{"compound": "Ti2TeS2", "space_group": "P2_1/m", "method": "r²SCAN", "Drude plasma energy ħΩ_p [eV]": 1.38, "vF,rms [×10⁵ m/s]": 2.01, "figure of merit ρ0λ [×10⁻¹⁶ Ω m²]": 54.1, "min. plasma freq. [eV]": 0.39, "maximum plasma frequency [eV]": 2.04, "product of bulk resistivity and mean free path (ρ0λ) along the optimal axis [×10⁻¹⁶ Ω m²]": 25.7}
{"compound": "NdMgCu4", "space_group": "F-43m", "method": "r²SCAN", "electronic DOS at the Fermi energy [per eV per atom]": 0.44}
{"compound": "FeSn3P6O24", "space_group": "R3", "method": "HSE06", "theoretical Eg [eV]": 1.02}
{"compound": "Sr4Pd5PtP6", "space_group": "Immm", "method": "r²SCAN", "volume-normalized absorption cross section of a small nanosphere in water (400–700 nm) [μm²/μm³]": 16, "volume-normalized absorption cross section of a small nanosphere in water (700–1350 nm) [μm²/μm³]": 9.4}